formula & system & method & remark & segregation energy relative to an interstitial site in bulk CoSi (negative = favourable) [eV] \\
\hline
interstitial F at the coincidence interface of B20 CoSi(001) with bcc Ta(110) & most stable interstitial site, one solute atom per 1.15 nm², matched at 6:15 surface cells, rotated by 1°, Ta strained by 2.7% and -3.2% & r²SCAN & not checked against measurements; an idealized interface, with no sites tried inside the Ta; r2SCAN probably overstates its magnetism; may not be fully relaxed; the host has moments that may be an artifact; the interface was relaxed in a higher electronic state & -4.80 \\